Task: estimate the SevenNet-0 (machine-learned potential) result for Ga3Cs4BSe12 (P1).
Answer: Hill-averaged shear modulus GH 2.27 GPa, Hill Young's modulus EH 6.32 GPa, highest zone-center phonon frequency of the computed cell 499.8 cm-1, alloy formation enthalpy from the P21/c parent compounds CsBSe3 and CsGaSe3 3.071 meV atom⁻¹, Poisson's ratio (Hill) 0.391 and polycrystalline P-wave velocity 1.762 km s⁻¹

Q: What does revPBE+D3(BJ) give for a C-on-N substitution (C(N)) (next to 1 Ge and 3 Si) in GeSi2N4 (Imma) (site fraction 1/16) (remark: doubtful)?
A: The net spin magnetisation per cell is 0.458 Bohr magnetons and the max. atomic spin moment ms is 0.157 Bohr magnetons.

Q: What does SevenNet-0 (machine-learned potential) give for Zn4CdMgO6 (P3m1)?
A: The E_form is -1.57 eV per atom.

Task: estimate the DFT-r2SCAN result for a Br-on-Se substitution (Br(Se)) in ordered NaAgSe0.5Te0.5 (P4mm) (site fraction 1/4).
Answer: unit-cell parameter a 4.451 Å, cell length c 7.573 Å, ⟨dNN⟩ (dopant site, 9-fold coordination) 3.341 Å and relative change in mean atomic volume 5.952 %

Task: estimate the DFT-r2SCAN result for a slab cut parallel to the (11-20) plane of TaN (ca. 7 Å thick, outermost tantalum exchanged for vanadium).
Answer: density of states within about 0.2 eV of the Fermi energy 0.168 states/eV per atom, near-EF spin polarization 19.40 % and max. atomic spin moment ms 1.244 Bohr magnetons

Task: estimate the DFT-PBE result for K6Cl5Br (P2/m) (remark: without LO-TO splitting).
Answer: maximum zone-center phonon frequency (no LO-TO splitting) 175 cm-1

Task: estimate the SevenNet-l3i5 (machine-learned potential) result for Bi2In2Ni3 (C2/m).
Answer: lowest ω_opt(Γ) (< 0 if imaginary) 63.86 cm-1

Task: estimate the DFT-PBEsol result for the (001) surface of ZrGe (Fm-3m) (10.8 Å film).
Answer: surface energy 1.06 J/m2